Simulation summary

We ran HSE06 on Co2MoNbTa2 (Fmm2, no. 42) and found that its density of states within about 0.4 eV of the Fermi level is 0.634 states/eV per atom.